Simulation summary

When the removal of one surface atom as Si(g) on initially bare 4H-SiC(11-20), after adsorbing 22.4 O per nm² (1.07 nm² cell) is calculated with rev-vdW-DF2//r2SCAN+rVV10 (remark: not checked against measurements; a lower structure may exist; a rebuilt layer, which a real surface needn't reach; an upper bound), the removal energy (at the easiest site found, with any ligands taken from the surface) is 10.33 eV.